## rhombohedral InAlAsP (R3m, rhombohedral)
GW (G0W0 from PBE) results
computed band gap: 1.53 eV

## Ba2TiPbO6 (Fm-3m), -3.6% biaxial strain in the (001) plane
hybrid DFT (HSE06) results
computed smallest direct gap: 3.569 eV

## Rh2Bi (Fm-3m)
rSCAN results
volume: 19.7 Å³/atom

## Mo2SeTe3, sheet, +1% uniaxial strain along a shortest lattice vector
DFT (PBE) results
transverse strain in the plane: -0.234 %

## trigonal Sn3S5Se (P3m1, trigonal), (0001) in-plane biaxial strain of -2.25%, no out-of-plane cell relaxation
PBE+D3(BJ) results
hole mass (harmonic mean over directions): 0.481 m_e
energy relative to the unstrained cell: 12.10 meV/atom
mean in-plane stress, positive in tension: -3.861 GPa

## rhombohedral yttrium monoaluminate (R-3c, rhombohedral)
WC results
mean electron effective mass: 1.06 m_e

## C15 MgZn2 (Fd-3m, cubic)
DFT (r2SCAN) results
density: 5.348 g/cm³
mean distance to the nearest neighbour: 2.720 Å
lattice constant a: 7.276 Å
mean distance from the Mg site to its 16 nearest neighbours: 3.050 Å
experiment: MgZn2 (η', distorted Ni2In (B8_2) type, P21/m): density = 4.34 g/cm³ (density from lattice constants, precipitate in Al-Zn-Mg alloy, electron diffraction)

## tetragonal NaBiF2Br2 (P4mm, tetragonal), -1% equibiaxial strain in (001)
DFT (r2SCAN) results
computed band gap: 1.76 eV